Compound & Symmetry & System & Theory & Mean lattice parameter ⟨a⟩ (host-cell basis) [Å] & Averaged lattice parameter α (host-cell basis) [degrees] & Mean cell angle β of the host's cell [degrees] & Mean cell angle γ of the host's cell [degrees] \\
\hline
Si (silicon) & Fd-3m & ordered alloy formed by replacing 1 out of every 16 Si atoms with N, Si₁₅N (R3m), uncharged cell & DFT-r2SCAN & 5.347 & 88.57 & 88.57 & 88.57 \\